CH3C(CH2)CH3(ads) → CH3C(CH2)CH2(ads) + H(ads) on the Cu(111) surface was studied in rev-vdW-DF2, where its C-H bond length in the transition state (breaking bond) equals 1.78 angstrom, its ν_imag of the transition state (magnitude, slab frozen) equals 764 cm^-1, its Q_ads^TS (Bader, net) equals -0.25 e and its ZPE correction to the forward barrier equals -0.21 eV.